Computed values

- N2H4* → NH2NH* + H* on Ru(0001) with 1.9 chd per nm², 1.59 nm² cell, chd: 1,3-cyclohexadiene: rev-vdW-DF2 (remark: this method missed its lab check on clean surfaces' barriers; the clean surface's cell may differ in width) transition-state energy relative to that on the clean surface, both referenced to the gas phase 0.37 eV